When tetragonal In<sub>5</sub>Al<sub>2</sub>As<sub>7</sub> (I-4m2, tetragonal) is calculated with r²SCAN+D3(BJ), the calculated widest gap near the Fermi level is 0.647 eV and the calculated gap between filled and empty levels is 0.647 eV.
We ran DFT (PBEsol) on PtAg5 (P4/mmm) and found that its formation energy is 0.01 eV/atom.
When Au substituting for Ti (7-fold site) in Ti3B4 (C2/m) (1 in 15) is calculated with PET-OMAD-S (machine-learned potential), the substitution energy is 2.72 eV.
We ran r²SCAN+rVV10 on a neutral I vacancy defect (1-fold site) in triclinic H<sub>2</sub>Pb<sub>3</sub>O<sub>3</sub>I<sub>2</sub> (P-1, triclinic) (40-atom cell, from the pure elements) and found that its formation energy is 3.15 eV.
We ran rVV10 on a 2D form of monoclinic Ca<sub>2</sub>MnBr<sub>6</sub> (C2/m, monoclinic) (1 layer) and found that its electron affinity is 4.51 eV.
We ran hybrid DFT (HSE06) on Ag substituting for Ir (site 3 of 3) in La2ScIr4Ga3 (C222) (1 in 12) and found that its density of states within about 0.4 eV of the Fermi level is 0.429 states/eV per atom.
We ran hybrid DFT (HSE06) on monoclinic MgPb<sub>4</sub>S<sub>4</sub>Se (Cm, monoclinic) and found that its calculated widest gap near the Fermi level is 0.844 eV and its calculated gap between filled and empty levels is 0.844 eV.
We ran DD-r²SCANH on rhombohedral Y<sub>6</sub>ScGaN<sub>8</sub> (R-3m, rhombohedral) and found that its calculated widest gap near the Fermi level is 1.317 eV and its calculated gap between filled and empty levels is 1.317 eV.
We ran r²SCAN+rVV10 on Sc substituting for Zr in ZrMo2O8 (C2/m) (1 in 4) (remark: doubtful: the cells may differ in a second way, such as a distortion that only some of them made, so their differences needn't come from the stated change) and found that its lattice constant a is 10.25 Å, its lattice constant b is 5.865 Å, its lattice constant c is 5.597 Å and its change in volume per atom is 7.053 %.
We ran DFT (r2SCAN) on cubic Rb<sub>2</sub>ReCl<sub>6</sub> (Fm-3m, cubic) (remark: not the ground state) and found that its volume is 28.2 Å³/atom.
We ran MS-PBEl on monoclinic Al<sub>2</sub>Ga<sub>3</sub>N<sub>3</sub>As<sub>2</sub> (C2, monoclinic) and found that its volume is 15.1 Å³/atom.
We ran hybrid DFT (HSE06) on Ni replacing Zn (next to 4 Ir and 4 Zn) in cubic TaIrZn<sub>2</sub> (F-43m, cubic) (1 in 16) (remark: doubtful: it includes the strain energy of another functional's geometry) and found that its substitution energy is 1.26 eV.
We ran DFT (PBEsol) on a neutral O vacancy (site 3 of 3) in CaSnAs2O8 (C2/m) (48-atom cell) and found that its calculated widest gap near the Fermi level is 2.433 eV and its calculated gap between filled and empty levels is 2.433 eV.
When a neutral Sn vacancy (6-fold site) in La2Ag2Sn3 (P21/m) (28-atom cell) is calculated with DFT (PBEsol), the density of states within about 0.4 eV of the Fermi level is 0.389 states/eV per atom.
When the neutral Ba self-interstitial in trigonal Ba<sub>2</sub>Sr<sub>7</sub> (P-3m1, trigonal) (36-atom cell) is calculated with DFT (r2SCAN), the largest shift of a host atom is 1.571 Å.
When the (110) facet of elpasolite Rb<sub>2</sub>NaNiF<sub>6</sub> (11.8 Å film) is calculated with hybrid DFT (HSE06), the magnetic moment is 0.10 μB/atom.
We ran DFT (r2SCAN) on the (010) facet of orthorhombic La<sub>2</sub>WN<sub>4</sub> (Fddd, orthorhombic) (13.3 Å film) and found that its calculated smallest direct gap is 1.534 eV.
When a sheet of InPbClI2 (Cmcm) (2 layers) is calculated with rVV10, the calculated smallest direct gap is 2.347 eV.
We ran HSEsol on a neutral interstitial O atom in orthorhombic W<sub>5</sub>Mo<sub>3</sub> (Pmm2, orthorhombic) (32-atom cell) and found that its density of states within about 0.4 eV of the Fermi level is 0.397 states/eV per atom.
When a neutral Se vacancy defect (5-fold site) in rhombohedral Sr<sub>3</sub>La<sub>3</sub>ScSe<sub>8</sub> (R-3m, rhombohedral) (30-atom cell, from the pure elements) is calculated with r²SCAN+SOC (remark: doubtful: it includes the strain energy of another functional's geometry), the formation energy is 5.06 eV.
When Al replacing Si in a sheet of silicon phosphide (1 in 32) is calculated with hybrid DFT (HSE06) (remark: doubtful), the ionization potential is 6.34 eV.
When the (100) facet of monoclinic Zr<sub>5</sub>NbC<sub>5</sub> (C2/m, monoclinic) (9.8 Å film) is calculated with DFT (r2SCAN), the work function is 3.26 eV.
When the (110) facet of orthorhombic La<sub>3</sub>Pd (Cmcm, orthorhombic) (7.3 Å film) is calculated with HSE12, the density of states within about 0.4 eV of the Fermi level is 1.024 states/eV per atom.
We ran hybrid DFT (HSE06) on the (110) surface of Ta5Fe (P4/mmm) (9.0 Å film) and found that its magnetic moment is 0.11 μB/atom.